{"compound": "Ca4LaO(BO3)3", "space_group": "Cm", "system": "Ca on La's site", "method": "r²SCAN with HSE06 band edges", "remark": "further charges may be stable", "number of unpaired spins in charge state 0": 1, "number of unpaired spins in charge state -1": 0.00}